{"compound": "HoOH", "space_group": "F4̄3m", "method": "r²SCAN", "net spin moment [Bohr magnetons per atom]": 1.33}
{"compound": "Co₅Ni₃", "space_group": "Cmmm", "system": "Mn_Co (site 1 of 3), 1 out of 20", "method": "GGA-PBEsol", "substitution energy E_sub [eV]": 0.29}
{"compound": "Sc₁₀Ga₃Bi₃", "space_group": "P6̄2m", "system": "Bi_Ga⁰, 32-atom host supercell, chemical potentials taken from the elemental phases", "method": "r2SCAN+SOC", "remark": "doubtful: it includes the strain energy of another functional's geometry", "formation energy E_f [eV]": -0.16}
{"compound": "Ca₆O₅F", "space_group": "C2/m", "method": "GGA-PBEsol", "lowest zone-center optical phonon frequency (negative if imaginary) [1/cm]": 190.3}
{"compound": "TiRhAs", "space_group": "F4̄3m", "system": "(110) surface, 10.3 Å thick film", "method": "N12-SX", "electron affinity [eV]": 3.62}
{"compound": "Nb₃CoRu₂Si₃", "space_group": "Amm2", "method": "RPA@PBEsol", "remark": "doubtful: it includes the strain energy of another functional's geometry", "formation energy [eV per atom]": -0.62}
{"compound": "ScPb₂BiO₆", "space_group": "P2₁/c", "system": "(010) surface, 5.8 Å thick film", "method": "MACE-MPA-0 (machine-learned potential)", "surface energy per unit area [J/m2]": 0.56}
{"compound": "Nb2Te", "space_group": "P4/nmm", "system": "neutral Nb-on-Te antisite, 24-atom cell", "method": "TASK", "density of states within about 0.4 eV of the Fermi energy [states/eV per atom]": 0.559}